crystal, space group, functional, result
intermetallic RuTi2, I4/mmm, PET-OMAD-S (machine-learned potential), G_VRH 81.18 GPa; Hill Young's modulus E_H 207.8 GPa; c11 315.9 GPa; c12 79.66 GPa; c13 93.56 GPa; c33 253.3 GPa
Ag2ScPd2, C2/m, PET-MAD-S 1.6 (machine-learned potential), "G_VRH 41.22 GPa; Hill Young's modulus E_H 110.3 GPa; ν_H 0.338; longitudinal sound velocity v_l (polycrystalline) 4.234 km s⁻¹; speed of sound (shear waves, polycrystal) 2.094 km s⁻¹; Debye temperature from elastic constants 273.6 K"